First-principles data

We ran B3LYP-D4/C-PCM on the third transition state in the aqueous cleavage of the Sn-O bond of SnF3-OSi(OH)3 (a cluster model of a silicate of Sn) by H2O2 (keeping its O-O bond) (3 further explicit waters, etchant at 1 mol/L, a path on which the metal first binds the new group; at this point: Sn-O breaks) and found that its Sn–O(leaving group) distance is 2.700 Å and its imag. freq. (abs. value) is 74 cm-1.